When Ta on Si's site at the Si core of the basal 30° Shockley partial in SiC in P63mc (4H polytype, Burgers vector 1/3⟨1-100⟩, line along ⟨11-20⟩, glide plane (0001), core structure: glide set, with its core atoms paired along the line, one defect per 12.3 Å of line) is calculated with DFT-r2SCAN, the nearest-neighbour distance of Ta in the bulk, charge state +1 is 2.02 Å and the Löwdin charge of Ta in the bulk, charge state +1 is 1.27 e.